Compound; Space group; Case; Functional; Result
trigonal TiSi3C4 (11-20) surface; P3m1; 7.8 Å film; DFT (PBE); electron affinity (EA) 4.1 eV
β′-TiNi2Al; -; neutral Al_Ni center, 32-atom cell, from the pure elements; MACE-MPA-0 (machine-learned potential); energy of formation 1.0 eV